Compound & Space group & Theory & Remark & Result \\
\hline
F-43m SiGe(110) on P42/mnm SnO2(110) & - & r2SCAN+rVV10 with HSE06 band edges & - & valence band offset of SiGe with respect to SnO$_{2}$ 3.18 eV; conduction band offset of SiGe with respect to SnO$_{2}$ 1.33 eV \\
ThN(111) [Fm$\bar{3}$m]/Sr$_{2}$NBr(10$\bar{1}$4) [R$\bar{3}$m] interface & - & r2SCAN+rVV10 & - & closest atomic contact across the interface 2.23 angstrom; dipole potential step across the interface -0.584 eV \\
NiAl(110) [Pm$\bar{3}$m]/Cu$_{2}$O(110) [Pn$\bar{3}$m] & - & r2SCAN+rVV10 with HSE06 band edges & this method failed a lab check: a barrier's change between two metals on one substrate & electron injection barrier 0.824 eV; hole injection barrier 1.13 eV \\
Sb$_{2}$Te$_{3}$(0001) [R$\bar{3}$m]/ZrS$_{2}$(0001) [P$\bar{3}$m1] interface & - & r2SCAN+rVV10 & - & work of separation 0.258 J/m²; closest atomic contact across the interface 3.53 angstrom; dipole potential step across the interface -0.619 eV \\
Sn(101) [I4$_{1}$/amd]/Ca$_{2}$Sn(100) [Pnma] interface & - & r2SCAN+rVV10 & this method failed a lab check: work of separation & work of separation 1.28 J/m² \\
Ca$_{2}$Ni$_{6}$P$_{5}$ & Pmmn & r2SCAN & - & shear elastic modulus 42 GPa; E-modulus 112 GPa \\
Li$_{3}$TaO$_{4}$(001) [C2/c]/Cu$_{2}$CdSiTe$_{4}$(001) [I$\bar{4}$2m] interface & - & r2SCAN+rVV10 & - & work of separation 0.585 J/m²; closest atomic contact across the interface 1.95 angstrom; dipole potential step across the interface -0.418 eV \\
SrSnO3/PbTiO3 on AgTaO3(001) & - & a dielectric-dependent hybrid+SOC & this method failed a lab check: barrier for electrons & conduction band offset of PbTiO$_{3}$ with respect to SrSnO$_{3}$ -0.370 eV \\
Au(111) [Fm$\bar{3}$m]/HoN(100) [Fm$\bar{3}$m] interface & - & r2SCAN+rVV10 & this method failed a lab check: work of separation & work of separation 1.49 J/m² \\
CuInO$_{2}$(01$\bar{1}$2) [R$\bar{3}$m]/MgH$_{2}$(110) [P4$_{2}$/mnm] heterointerface & - & r2SCAN+rVV10 with HSE06 band edges & - & valence band offset of CuInO$_{2}$ with respect to MgH$_{2}$ 1.30 eV; conduction band offset of CuInO$_{2}$ with respect to MgH$_{2}$ -1.89 eV \\
RbLaSe$_{2}$(10$\bar{1}$4) [R$\bar{3}$m]/Ca$_{2}$Ge(100) [Pnma] heterointerface & - & r2SCAN+rVV10 with HSE06 band edges & - & valence band offset of RbLaSe$_{2}$ with respect to Ca$_{2}$Ge -2.58 eV; conduction band offset of RbLaSe$_{2}$ with respect to Ca$_{2}$Ge -0.400 eV \\
LiOH(001) [P4/nmm]/CsPbF$_{3}$(100) [Pm$\bar{3}$m] heterointerface & - & r2SCAN+rVV10 with HSE06 band edges & - & valence band offset of LiOH with respect to CsPbF$_{3}$ -2.25 eV; conduction band offset of LiOH with respect to CsPbF$_{3}$ 1.18 eV \\
R-3m Ba3As2O8(01-12) on F-43m GaAs(110) & - & r2SCAN+rVV10 with HSE06 band edges & - & valence band offset of Ba$_{3}$As$_{2}$O$_{8}$ with respect to GaAs -3.87 eV; conduction band offset of Ba$_{3}$As$_{2}$O$_{8}$ with respect to GaAs 1.10 eV \\
monolayer MoS$_{2}$/Rh(100) interface & - & r2SCAN+rVV10 with HSE06 band edges & this method failed a lab check: a barrier's change between two contacts, against spectra & electron injection barrier 0.880 eV; hole injection barrier 1.20 eV \\
Pb$_{3}$Ru–HfSiO$_{4}$ interface & - & r2SCAN with HSE06 band edges & a learned potential made the glass; doubtful & hole injection barrier 4.55 eV \\
TiAlN$_{2}$(001) [P4/mmm] [rock salt (100)]/AlP(110) [F$\bar{4}$3m] & - & r2SCAN+rVV10 with HSE06 band edges & this method failed a lab check: a barrier's change between two metals on one substrate & electron injection barrier 0.700 eV; hole injection barrier 1.57 eV \\